Calculations on intermetallic Hf2Co2Al (Cmmm) with DFT (r2SCAN) yield a Co-site μ_spin magnitude (incl. SOC) of 0.82 μB.
Calculations on copper iron iodide (Cu2FeI4) (I-42m) with r2SCAN+U+rVV10 yield a Fe-site μ_spin magnitude (incl. SOC) of 3.55 μB.
With r2SCAN+U, we obtain for bismuth cobalt manganese oxide (Bi2CoMnO6) (C2/c) a Co-site μ_spin magnitude (incl. SOC) of 2.56 μB, a Mn-site μ_spin magnitude (incl. SOC) of 2.75 μB and a net μ_spin (SOC) of 5.99 μB per formula unit.
Calculations on intermetallic CrPd6Sn (P4/mmm) with DFT (r2SCAN) yield a Cr-site μ_spin magnitude (incl. SOC) of 3.40 μB.
Calculations on manganese rhodium gold nitride (Mn2RhAuN) (P4/mmm) with DFT (r2SCAN) yield a Mn-site μ_spin magnitude (incl. SOC) of 3.34 μB.
With r2SCAN+rVV10, we obtain for zirconium titanium telluride (ZrTiTe3) (P21/m) a Ti-site μ_spin magnitude (incl. SOC) of 0.77 μB.
Calculations on intermetallic Ti2Ta5Nb (I4/mmm) with DFT (r2SCAN) yield a Ti-site μ_spin magnitude (incl. SOC) of 0.55 μB and a Nb-site μ_spin magnitude (incl. SOC) of 0.16 μB.
Calculations on intermetallic Y2ScAu2 (P4/mbm) with DFT (r2SCAN) yield a Sc-site μ_spin magnitude (incl. SOC) of 0.28 μB and a net μ_spin (SOC) of 0.87 μB per formula unit.
Calculations on NaGaNpO5 (C2/c) with DFT (r2SCAN) yield a Np-site μ_spin magnitude (incl. SOC) of 0.94 μB.
With r2SCAN+rVV10, we obtain for TiVTe4 (C2/m) a V-site μ_spin magnitude (incl. SOC) of 1.70 μB.
With r2SCAN+U, we obtain for lead neptunium osmium oxide (PbNpOsO6) (P-31c) a Np-site μ_spin magnitude (incl. SOC) of 1.76 μB and an Os-site μ_spin magnitude (incl. SOC) of 1.17 μB.
With DFT (r2SCAN), we obtain for Cu1 S5 Sr2 Te1 (Cmc21) a Cu-site μ_spin magnitude (incl. SOC) of 0.24 μB.